Calculated properties

At the r²SCAN+rVV10 level, Rb₃K₂InCl₆ in C2/m shows an absolute value of the nuclear quadrupole coupling constant of indium of 11.8 MHz and a highest ν_NQR(In) of 1.89 MHz.

According to r²SCAN, Zr₃Ta₃FeGa₂ in P6̄2m has an absolute value of the nuclear quadrupole coupling constant of tantalum of 552 MHz, a highest ν_NQR(Ta) of 117 MHz, a principal EFG component Vzz at the Fe site of 8.34 ×10²¹ V/m², an EFG asymmetry parameter η at the Fe site of 0.00, a principal EFG component Vzz at the Ga site of 8.70 ×10²¹ V/m² and an EFG asymmetry parameter η at the Ga site of 0.00.

At the r²SCAN level, TbNiBC in P4/nmm shows an absolute value of the nuclear quadrupole coupling constant of boron of 1.60 MHz, a highest ν_NQR(B) of 0.801 MHz, a principal EFG component Vzz at the C site of -1.78 ×10²¹ V/m² and an EFG asymmetry parameter η at the C site of 0.00.

According to r²SCAN, BiAlTeO₆ in P312 has an absolute value of the nuclear quadrupole coupling constant of oxygen of 6.25 MHz and a highest ν_NQR(O) of 1.74 MHz.

At the r²SCAN+rVV10 level, NaBaNbSe₄ in P2₁/m shows an absolute value of the nuclear quadrupole coupling constant of barium of 28.2 MHz, a highest ν_NQR(Ba) of 14.4 MHz, a principal EFG component Vzz at the Nb site of 3.60 ×10²¹ V/m², an EFG asymmetry parameter η at the Nb site of 1, an absolute value of the nuclear quadrupole coupling constant of niobium of 27.8 MHz and a highest ν_NQR(Nb) of 4.24 MHz.

According to r²SCAN, CeGdAs in I4/mmm has an absolute value of the nuclear quadrupole coupling constant of arsenic of 10.0 MHz and a highest ν_NQR(As) of 5.02 MHz.

According to r²SCAN+U, Rb₂KMnO₄ in Imm2 has an absolute value of the nuclear quadrupole coupling constant of potassium of 2.65 MHz, a highest ν_NQR(K) of 1.35 MHz, a principal EFG component Vzz at the Mn site of 0.78 ×10²¹ V/m², an EFG asymmetry parameter η at the Mn site of 0.15, an absolute value of the nuclear quadrupole coupling constant of manganese of 6.21 MHz and a highest ν_NQR(Mn) of 1.85 MHz.

According to r²SCAN+rVV10, InBi2 in I4/mmm has an absolute value of the nuclear quadrupole coupling constant of bismuth of 179 MHz and a highest ν_NQR(Bi) of 29.8 MHz.

At the r²SCAN level, BaPd3Ge in Imma shows an absolute value of the nuclear quadrupole coupling constant of germanium of 51.8 MHz and a highest ν_NQR(Ge) of 8.63 MHz.

According to r²SCAN, CaLaPd5Ge2 in P4/mmm has an absolute value of the nuclear quadrupole coupling constant of lanthanum of 1.74 MHz, a highest ν_NQR(La) of 0.373 MHz, a principal EFG component Vzz at the Ge site of 5.34 ×10²¹ V/m², an EFG asymmetry parameter η at the Ge site of 0.00, an absolute value of the nuclear quadrupole coupling constant of germanium of 25.3 MHz and a highest ν_NQR(Ge) of 4.22 MHz.

According to r²SCAN, Zr₂Ti₂In₃ in Cmmm has an absolute value of the nuclear quadrupole coupling constant of titanium of 8.04 MHz and a highest ν_NQR(Ti) of 1.71 MHz.

At the r²SCAN level, NaGd2RuO6 in P21/c shows an absolute value of the nuclear quadrupole coupling constant of gadolinium of 556 MHz, a highest ν_NQR(Gd) of 304 MHz, a principal EFG component Vzz at the Ru site of 2.15 ×10²¹ V/m², an EFG asymmetry parameter η at the Ru site of 0.57, an absolute value of the nuclear quadrupole coupling constant of ruthenium of 23.9 MHz and a highest ν_NQR(Ru) of 6.78 MHz.

At the r²SCAN level, ScZr2TaO in P4/mmm shows an absolute value of the nuclear quadrupole coupling constant of zirconium of 11.6 MHz, a highest ν_NQR(Zr) of 3.43 MHz, a principal EFG component Vzz at the Ta site of 4.72 ×10²¹ V/m², an EFG asymmetry parameter η at the Ta site of 0.00, an absolute value of the nuclear quadrupole coupling constant of tantalum of 362 MHz and a highest ν_NQR(Ta) of 77.5 MHz.

According to r²SCAN, NbPt₈Ga₂ in C2/m has an absolute value of the nuclear quadrupole coupling constant of gallium of 20.3 MHz and a highest ν_NQR(Ga) of 10.8 MHz.

At the r²SCAN level, EuGdAl₃O₇ in P2₁ shows an absolute value of the nuclear quadrupole coupling constant of gadolinium of 627 MHz and a highest ν_NQR(Gd) of 316 MHz.

At the r²SCAN level, CeMgCu2 in P63/mmc shows an absolute value of the nuclear quadrupole coupling constant of copper of 9.18 MHz and a highest ν_NQR(Cu) of 4.61 MHz.